Simulation summary

compound, space group, theory, avg. NN distance at the Ba site (8 neighbors) [Å]
BaSe2, #15, DFT-HSE06, 3.355